First-principles data

Formula, Symmetry, Theory, Result
SrAg2Sn2(101) surface, I4/mmm, r2SCAN+rVV10, work function 3.37 eV
VAlB4, P6/mmm, r2SCAN, shear modulus 183 GPa; Young's modulus 431 GPa
SrCaCoN2, C2/m, r2SCAN, formation energy -0.71 eV/atom
Pr4As3Se, Cmmm, r2SCAN, density 6.42 g/cm³; energy above competing phases 1 meV/atom; states at Fermi level 0.22 per eV per atom